Computed values

the MnHfO₄ (010) surface [P2/c, monoclinic] (15.4 Å film) was studied in r²SCAN (remark: not the ground state), where its ionization energy equals 7.49 eV. Within r²SCAN, In₃AgAs₂S₂ [P-4m2, tetragonal] is found to have a lattice constant a of 4.224 Å and a lattice constant c of 11.90 Å. The (101) surface of TiZn [P4/mmm] (13.5 Å film) was studied in HSE, where its computed band gap equals 0.00 eV. YLi₃As₂ [P-3m1, trigonal] was studied in r²SCAN, where its volume equals 17.5 Å³/atom. Within SevenNet-0 (machine-learned potential), the (110) surface of CsPSSe2 [Immm] (5.7 Å film) is found to have a surface energy of 0.03 J/m2. Within r²SCAN, MnCr₃O₈ [Cm, monoclinic] is found to have an elastic Debye temperature of 624.1 K. A neutral H interstitial in MgZn2WO6 [R3] (40-atom cell, from the pure elements) was studied in optB88-vdW (remark: doubtful: it includes the strain energy of another functional's geometry), where its formation energy equals 1.05 eV. the SrHSBr (11-20) surface [P6₃mc, hexagonal] (7.0 Å film) was studied in HSE12s, where its ionization energy equals 6.11 eV. Neutral v_Pt (next to 6 Pt, 1 Sc and 7 Y) in Pt₆ScY₅ [C2/m, monoclinic] (24-atom cell, from the pure elements) was studied in PET-OMat-S (machine-learned potential), where its formation energy equals 2.06 eV. The (001) surface of ZrCrB [P4/nmm] (20.1 Å film) was studied in r²SCAN, where its density of states within about 0.2 eV of the Fermi level equals 0.549 states/eV per atom. Al₃Cu₂RhHf₃ [P31m, trigonal] was studied in GGA-PBEsol, where its density of states within about 0.4 eV of the Fermi level equals 0.653 states/eV per atom. The (110) surface of PuRu [Pm-3m] (9.4 Å film) was studied in LDA (remark: doubtful), where its density of states within about 0.2 eV of the Fermi level equals 2.812 states/eV per atom, its spin polarisation near the Fermi level equals 74.11 % and its largest spin moment on one atom equals 4.696 μB. Within r²SCAN, the NiPd₃Co₃ (11-20) surface [R3m, rhombohedral] (3.9 Å film) is found to have a surface energy of 1.94 J/m2. Within GGA-PBEsol, neutral v_Cs in GdCsS₂ [R-3m, rhombohedral] (28-atom cell) is found to have a net spin moment of the cell of 48 μB and a largest spin moment on one atom of 6.921 μB. Au substituting for Cd (site 1 of 2) in CdHgSSe [Pm] (1 in 8) was studied in OFR2 (remark: doubtful: it includes the strain energy of another functional's geometry), where its substitution energy equals 2.25 eV. Within GGA-PBEsol, RuRhFe2P4 [Pm] is found to have a formation energy of -0.73 eV/atom. Within r²SCAN, BiSb₃Te₃S₃ [Pm, monoclinic] is found to have a hole mass (harmonic mean over directions) of 0.415 m_e. Neutral Hg_Zn (site 3 of 3) in Zn₃Hg₂Se₂Te₃ [Cm, monoclinic] (30-atom cell) was studied in HISS+SOC, where its computed widest gap near the Fermi level equals 0.700 eV and its computed gap between filled and empty levels equals 0.700 eV. Within evGW@r2SCAN, InAl3B2As6 [P1] is found to have a computed widest gap near the Fermi level of 0.667 eV and a computed gap between filled and empty levels of 0.667 eV. Within AM05, the MoNbTaP₃ (010) surface [Cm, monoclinic] (6.5 Å film) (remark: doubtful: it includes the strain energy of another functional's geometry) is found to have a surface energy of 2.68 J/m2. Within GGA-PBEsol, the Cu₂MgSiS₄ (100) surface [I-42m, tetragonal] (5.4 Å film) is found to have a surface energy of 0.97 J/m2. Neutral v_Hg in SnHgSr [Cmc2₁, orthorhombic] (24-atom cell, from the pure elements) was studied in r²SCAN, where its formation energy equals 1.12 eV. Within r2SCAN+rVV10, a two-dimensional (2D) nanosheet of Ti₂Te₂P [R-3m, rhombohedral] (1 layer) is found to have a density of states within about 0.2 eV of the Fermi level of 0.397 states/eV per atom. the MoVTa₄ (101) surface [P4/mmm, tetragonal] (12.1 Å film) was studied in mBEEF, where its density of states within about 0.2 eV of the Fermi level equals 1.105 states/eV per atom.